compound & functional & shortest distance to an Ag atom at the most stable adsorption site [angstrom] & vertical distance above the outermost atom of the clean surface, at the minimum-energy site [angstrom] & Bader charge in the ground-state adsorption site [e] & magnitude of the Hirshfeld atomic spin population N↑ − N↓ of the adatom at the minimum-energy site [Bohr magnetons] & E(hcp) − E(fcc) [eV] \\
\hline
a single Al adatom on Ag(111) under 3% of biaxial compression & r2SCAN+rVV10 & 2.59 & 2.00 & 0.77 & 0.00 & 0.030 \\